Simulation summary

According to PBEsol+DMFT, V3Mn3Si2 (#224) has a theoretical Eg of 0.0 eV. According to DFT (PBEsol), a (11-20)-oriented ZnIrLa surface (#187) (t_film = 10.8 Å) has a N(E) within ~0.2 eV of EF of 0.461 states/eV per atom. According to r2SCAN meta-GGA, Ge2Si5 (#119) has a theoretical largest spacing between adjacent energy levels near the Fermi level of 0.635 eV and a theoretical gap between the highest occupied and lowest unoccupied levels of 0.635 eV. At the r2SCAN meta-GGA level, Co2N (#58) (remark: doubtful: the average over energy may be far from the value at the Fermi level itself, and can even change the other way) shows a N(E) within ~0.2 eV of EF of 0.783 states/eV per atom. At the DFT-LDA level, In6P5As (#5) (remark: doubtful: it includes the strain energy of another functional's geometry) shows an E_f of -0.2 eV per atom. According to r2SCAN meta-GGA, C substituting for N (3-fold site) in Zr3N4 (R-3m) (1 in 28) has a unit cell dimension a of 3.433 Å, a unit-cell edge length c of 25.41 Å, an average distance from the dopant site to its 3 nearest neighbors of 2.277 Å and a relative change in volume per atom of 0.238 %. According to HISS, a (10-10)-oriented β1-UK2F6 surface (t_film = 22.7 Å) (remark: doubtful: it includes the strain energy of another functional's geometry) has a surface energy of 0.3 J/m2. At the DFT (PBEsol) level, a (0001)-oriented Zr4Hf2Sc surface (#166) (t_film = 17.9 Å) shows a surface energy of 1.7 J/m2. According to DFT (PBEsol), Ni2Co2Ir4Al3Sc5 (#6) has a volume of 14 Å3/atom. According to HSE06 hybrid DFT, ZnK4Sb2 (#166) has an E_f of -0.5 eV per atom. At the r²SCAN+rVV10 level, Mn3Ge (R-3m) shows a N(E) within ~0.4 eV of EF of 0.739 states/eV per atom, a near-EF spin polarization of -32.01 % and a maximum local spin moment of 3.208 μ_B. Experimentally, Mn3Ge (D0_19, P63/mmc) has an ordered moment of 2.4 μB (for Mn, 77 K, composition Mn3.4Ge). At the r²SCAN+SOC level, the (100) surface of Pd4BiAs3 (Imm2) (9.7 Å film) shows a work function of 4.7 eV. According to r2SCAN meta-GGA, ZnRu4Ni2Hf (#38) has a bulk elastic modulus of 220 GPa. According to r2SCAN meta-GGA, Ni5AlPt8Hf2 (#1) (two solute atoms far from each other) has a shortest Al···Al pair distance d_min of 4.633 Å. According to r2SCAN meta-GGA, PbBa2Br3I3 (#189) has a hole conductivity effective mass (directional harmonic mean) of 0.840 m₀, a GH of 13.94 GPa, a VRH Young's modulus of 36.27 GPa, a single-crystal elastic constant C11 of 49.22 GPa, a single-crystal elastic constant C12 of 21.71 GPa and a single-crystal elastic constant C13 of 23.47 GPa. At the CAM-B3LYP level, N at the O position (N_{O}) (next to 1 V) in V3TaO10 (#115) (10% N substitution) (remark: doubtful) shows a theoretical largest spacing between adjacent energy levels near the Fermi level of 4.269 eV.